Computed values

Calculations on Ca2AgInS4 (Cm) with r²SCAN yield a ⟨dNN⟩ (Ca site, 4-fold coordination) of 2.736 Å.

Calculations on Ca2Zn3CdSe2Te4 (C2) with r²SCAN yield a ⟨dNN⟩ (Ca site, 4-fold coordination) of 2.924 Å.